DFT results

According to PBEsol on HSE06 geometries, an O vacancy with added S (charge +2; 1.4 Å into the amorphous InGa3Zn2O8 from the interface; nearest its centre are S at 0.0 Å, O at 1.7 Å and Al at 2.3 Å) in a stack of bilayer of a-Al₂O₃ on top of a-InGa₃Zn₂O₈ (remark: atoms' shifts narrowly missed their lab check; one small model of the interface; includes a wider rearrangement of the stack; an unsure alignment; atoms move off their sites) has an initial-state Al 2p binding energy shift due to the defect, for a single atom 3.0 Å from the defect centre of 0.42 eV, an initial-state O 1s binding energy shift due to the defect, for a single atom 3.0 Å from the defect centre of 0.09 eV, an initial-state O 1s binding energy shift due to the defect, for a single atom 3.1 Å from the defect centre of -0.04 eV, an initial-state O 1s binding energy shift due to the defect, for a single atom 3.2 Å from the defect centre of 0.25 eV, an initial-state Al 2p binding energy shift due to the defect, for a single atom 3.2 Å from the defect centre of 1.13 eV and an initial-state O 1s binding energy shift due to the defect, for a single atom 3.3 Å from the defect centre of 0.34 eV.
At the PBEsol on HSE06 geometries level, an O vacancy (charge 0; 1.9 Å into the amorphous Al2O3 from the interface; nearest its centre are Al at 1.7 Å, Al at 1.7 Å and Al at 2.0 Å) in a stack of a-Al₂O₃/(2̄01) β-Ga₂O₃ heterostructure (remark: atoms' shifts narrowly missed their lab check; one small model of the interface; the glass has partly ordered) shows a change in Al 2p binding energy on introducing the defect (initial-state model, single atom, lower in value of 2 kinds of site 1.7 Å from the defect centre) of 0.05 eV, an initial-state Al 2p BE shift due to the defect for the atom with the higher of 2 distinct values 1.7 Å from its center of 0.24 eV, an initial-state Al 2p binding energy shift due to the defect, for a single atom 2.0 Å from the defect centre of 0.17 eV, an initial-state O 1s binding energy shift due to the defect, for a single atom 2.4 Å from the defect centre of 0.28 eV, an initial-state O 1s binding energy shift due to the defect, for a single atom 2.6 Å from the defect centre of 0.14 eV and an initial-state O 1s binding energy shift due to the defect, for a single atom 2.7 Å from the defect centre of 0.05 eV.
At the PBEsol on HSE06 geometries level, an As dangling bond (backed by one Al, one Ga and one In) with added OH (charge -2; 0.1 Å into the In0.5Ga0.5As from the interface; nearest its centre are H at 1.2 Å, O at 1.3 Å and Al at 1.6 Å) in a stack of As-terminated In₀.₅Ga₀.₅As(001) capped with Al₂O₃ (remark: atoms' shifts narrowly missed their lab check; one small model of the interface; the alloy is an ordered stand-in; the passivant doesn't stay bonded at the defect; the defect has rebonded away from its first site) shows an initial-state Al 2p binding energy shift due to the defect, for a single atom 1.6 Å from the defect centre of -0.73 eV, an initial-state As 3d binding energy shift due to the defect, for a single atom 2.3 Å from the defect centre of -1.08 eV, an initial-state O 1s binding energy shift due to the defect, for a single atom 2.5 Å from the defect centre of -0.53 eV, an initial-state O 1s binding energy shift due to the defect, for a single atom 3.0 Å from the defect centre of -0.75 eV, an initial-state Ga 2p binding energy shift due to the defect, for a single atom 3.1 Å from the defect centre of -0.43 eV and an initial-state O 1s binding energy shift due to the defect, for a single atom 3.1 Å from the defect centre of -0.60 eV.